Calculated properties

Calculations on Cl substituting for O (site 1 of 3) in Rb2MoO4 [C2/m] (1 in 16) with LDA yield a net magnetic moment of the simulation cell (spin only) of 1 μB and a highest spin moment of any atom of 0.595 μB.
Calculations on a neutral Eu vacancy in Eu2H3Cl [P-3m1] (24-atom cell) with r²SCAN yield a net magnetic moment of the simulation cell (spin only) of 47 μB and a highest spin moment of any atom of 6.600 μB.
Calculations on sulfur-site phosphorus (5-fold site) in Ba6ZrS8 [#225] (1 in 16) with GGA-PBEsol yield a net magnetic moment of the simulation cell (spin only) of 1 μB and a highest spin moment of any atom of 0.459 μB.
With GGA-PBEsol, we obtain for Mo substituting for Sn in CaSnO3 [R-3] (1 in 6) a net magnetic moment of the simulation cell (spin only) of 1.998 μB and a highest spin moment of any atom of 1.120 μB.
With HSEsol, we obtain for Ge substituting for Ga (site 3 of 5) in Ga5Al2P3Sb4 [Cm] (1 in 15) (remark: doubtful) a net magnetic moment of the simulation cell (spin only) of 0.500 μB and a highest spin moment of any atom of 0.022 μB.
Calculations on tin-site lead in Ag2MnSnS4 [#82] (1 in 4) with r²SCAN yield a net magnetic moment of the simulation cell (spin only) of 0.000 μB and a highest spin moment of any atom of 4.285 μB.
With optB88-vdW, we obtain for a neutral lithium vacancy in LiScPb2O6 [#146] (40-atom cell) a net magnetic moment of the simulation cell (spin only) of 1 μB and a highest spin moment of any atom of 0.188 μB.
Calculations on tantalum-site magnesium in Ba2LaTaO6 [#148] (1 in 4) with GGA-PBEsol yield a net magnetic moment of the simulation cell (spin only) of 3 μB and a highest spin moment of any atom of 0.372 μB.
With GGA-PBEsol, we obtain for oxygen-site phosphorus (4-fold site) in post-perovskite magnesium metagermanate (1 in 18) (remark: doubtful) a net magnetic moment of the simulation cell (spin only) of 1 μB and a highest spin moment of any atom of 0.360 μB.
Calculations on oxygen-site fluorine (site 1 of 4) in LaLuNb2O8 [#3] (1 in 16) with r²SCAN (remark: doubtful: two programs disagree under PBEsol) yield a net magnetic moment of the simulation cell (spin only) of 1 μB and a highest spin moment of any atom of 0.348 μB.
With HSE, we obtain for a neutral lead vacancy in CuPbF6 [#2] (32-atom cell) (remark: doubtful: a missing or small moment may come from starting with too little spin, or none) a net magnetic moment of the simulation cell (spin only) of 4 μB and a highest spin moment of any atom of 1.230 μB.
Calculations on sulfur-site nitrogen in MoSTe [#62] (1 in 8) with rVV10 (remark: doubtful) yield a net magnetic moment of the simulation cell (spin only) of 0.333 μB and a highest spin moment of any atom of 0.047 μB.
With r2SCAN+D4, we obtain for a neutral magnesium vacancy (site 1 of 3) in Mg3Ga2O6 [#160] (33-atom cell) a net magnetic moment of the simulation cell (spin only) of 2 μB and a highest spin moment of any atom of 0.659 μB.
With GGA-PBEsol, we obtain for zinc-site copper in Sc4Co3Zn [#123] (1 in 4) (remark: doubtful) a net magnetic moment of the simulation cell (spin only) of 1.016 μB.
Calculations on calcium-site bismuth in rock salt calcia [#225] (1 in 16) with r²SCAN yield a net magnetic moment of the simulation cell (spin only) of 1 μB and a highest spin moment of any atom of 0.231 μB.
With r²SCAN, we obtain for yttrium-site rhenium in rock salt yttrium mononitride (1 in 16) a net magnetic moment of the simulation cell (spin only) of 2 μB.
Calculations on boron-site carbon (site 2 of 2) in boron disulfide [#14] (1 in 8) with PBEsol+D3 yield a net magnetic moment of the simulation cell (spin only) of 1 μB and a highest spin moment of any atom of 0.269 μB.
Calculations on Ta substituting for Al in AlSb [F-43m] (1 in 27) with LDA yield a net magnetic moment of the simulation cell (spin only) of 1.997 μB and a highest spin moment of any atom of 1.063 μB.
With HISS, we obtain for a neutral Ba vacancy in Ba2LaNbO6 [P21/c] (40-atom cell) (remark: doubtful) a net magnetic moment of the simulation cell (spin only) of 2 μB.
Calculations on sulfur-site arsenic (site 3 of 4) in RbSbS2 [#2] (1 in 16) with PBEsol+D3(BJ) yield a net magnetic moment of the simulation cell (spin only) of 1 μB and a highest spin moment of any atom of 0.242 μB.
With vdW-DF2, we obtain for silicon-site titanium in nickel(II) orthosilicate [#227] (1 in 4) a net magnetic moment of the simulation cell (spin only) of 16 μB and a highest spin moment of any atom of 1.574 μB.
With TASK, we obtain for calcium-site titanium in sodalite-type tetracalcium trialuminate (1 in 8) a net magnetic moment of the simulation cell (spin only) of 2 μB and a highest spin moment of any atom of 1.735 μB.
Calculations on a neutral Cd vacancy (site 1 of 4) in Cd2ZnS2Te [P3m1] (36-atom cell) with DSH (remark: doubtful: a missing or small moment may come from starting with too little spin, or none) yield a net magnetic moment of the simulation cell (spin only) of 0.000 μB and a highest spin moment of any atom of 0.002 μB.
Calculations on hafnium-site antimony in NaLaHf2O6 [#44] (1 in 8) with r²SCAN (remark: doubtful: the moment doesn't fit the electron count, so bands are partly filled on this k-mesh) yield a net magnetic moment of the simulation cell (spin only) of 0.778 μB and a highest spin moment of any atom of 0.166 μB.
With r²SCAN, we obtain for a neutral N interstitial in Ga2AlBN4 [P-42m] (32-atom cell) a net magnetic moment of the simulation cell (spin only) of 1 μB and a highest spin moment of any atom of 0.423 μB.
With TASK, we obtain for a neutral chlorine vacancy in Rb2PdBr4Cl2 [#139] (36-atom cell) a net magnetic moment of the simulation cell (spin only) of 1 μB and a highest spin moment of any atom of 0.525 μB.
Calculations on neutral interstitial lanthanum in LaInF6 [#225] (32-atom cell) with LDA (remark: doubtful) yield a net magnetic moment of the simulation cell (spin only) of 0.005 μB and a highest spin moment of any atom of 0.000 μB.
Calculations on copper-site nickel in Cu2ZnSiS2Se2 [#5] (1 in 8) with N12 yield a net magnetic moment of the simulation cell (spin only) of 1 μB and a highest spin moment of any atom of 0.616 μB.
With r²SCAN, we obtain for a neutral I vacancy in SrCaNI [P63mc] (32-atom cell) a net magnetic moment of the simulation cell (spin only) of 1 μB and a highest spin moment of any atom of 0.020 μB.
With LDA, we obtain for aluminum-site silicon in GeAl2O4 [#40] (1 in 12) a net magnetic moment of the simulation cell (spin only) of 1 μB and a highest spin moment of any atom of 0.585 μB.
Calculations on tellurium-site arsenic in Li8N2Te [#109] (1 in 4) with GGA-PBEsol (remark: doubtful: the moment doesn't fit the electron count, so bands are partly filled on this k-mesh) yield a net magnetic moment of the simulation cell (spin only) of 0.662 μB and a highest spin moment of any atom of 0.068 μB.
Calculations on nickel-site silver in ilmenite-type nickel titanium oxide (1 in 8) with r²SCAN (remark: not the ground state) yield a net magnetic moment of the simulation cell (spin only) of 15 μB and a highest spin moment of any atom of 1.672 μB.